[RPBE on rescaled rev-vdW-DF2 geometries] Pd substituting for one W atom in the first layer of the W(110) surface (remark: the same calculation in rev-vdW-DF2 missed its lab check on pure metals): substitutional energy of Pd at the W site (μ_Pd and μ_W from the pure solids) = -0.31 eV, E_seg (vs. equivalent site 4.4 Å deep, negative when this site is preferred) = -1.56 eV